We ran one-shot HSE06 on r2SCAN+rVV10 orbitals and geometries on a free-standing α-Al2O3(0001) thin film (corundum, R-3c, 7 cation layers) (indexed on a 4.8 × 4.8 × 13.0 Å cell, 2×2 cell, bare, doped with 1 Y for Al per 78 Å² cell, dopants in the second cation layer) (remark: the same calculation in r2SCAN+rVV10 missed its lab check) and found that its segregation energy from the film's middle (negative if favorable) is -0.131 eV per Y.
We ran one-shot HSE06 on r2SCAN+rVV10 orbitals and geometries on an unsupported (101) nanosheet comprising 6 cationic layers of t-HfO2 (P42/nmc) (indexed on a 3.6 × 3.6 × 5.2 Å cell, 1×2 cell, bare, doped with 2 Y for Hf and 1 O vacancy per 89 Å² cell, dopants in the outermost cation layer) (remark: the same calculation in r2SCAN+rVV10 missed its lab check; the doped film is only metastable; the doped film is only metastable with the dopants in the middle) and found that its segregation energy from the film's middle (negative if favorable) is -0.800 eV per Y.